Simulation summary

Task: estimate the PBEsol ΔSCF on r2SCAN+rVV10 geometries result for a C atom (in C6H17HfN2S; bonded to 2 H, N and C; one of 2 alike) of the adsorbed product of the step O-Hf(NEtMe)3* + H2S → O-Hf(NEtMe)2(SH)* + HNEtMe (earlier: Hf(NEtMe)4 binds at O-H and loses NEtMe as HNEtMe) on SiO<sub>2</sub>(101) (α-cristobalite, single SiOH: 4.9 nm⁻²) (surface coverage 0.61 nm⁻²) (remark: not checked against measurements; the product may have lower forms).
Answer: carbon 1s core-electron binding energy shift (ΔCEBE) from C bonded to 2 H, N and C in gaseous tetrakis(ethylmethylamino)hafnium -0.27 eV

Task: estimate the r2SCAN ΔSCF on r2SCAN+rVV10 geometries result for a C atom (in C8H21HfN2O; bonded to 2 H, N and C; one of 4 alike) of the adsorbed product of the step O-Hf(NEt2)3* + H2O → O-Hf(NEt2)2(OH)* + HNEt2 (earlier: Hf(NEt2)4 binds at O-H and loses NEt2 as HNEt2) on hydroxyl-covered monoclinic HfO<sub>2</sub>(-111) with OH densities of 2.3 nm⁻² (terminal) and 2.3 nm⁻² (bridging) (surface coverage 0.76 nm⁻²) (remark: not checked against measurements; the product may have lower forms).
Answer: core-level C 1s binding-energy shift (relative to C bonded to 2 H, N and C in gaseous Hf(NEt2)4, a mean over 8 such atoms) 0.05 eV, initial-state part of the C 1s shift (relative to C bonded to 2 H, N and C in gaseous Hf(NEt2)4, a mean over 8 such atoms) 0.60 eV and final-state (screening) part of the C 1s shift (relative to C bonded to 2 H, N and C in gaseous Hf(NEt2)4, a mean over 8 such atoms) -0.55 eV